Simulation summary

* trigonal Hf₂CCl₂ [P3̄m1, No. 164]: HSE06+D3 formation energy -1.66 eV per atom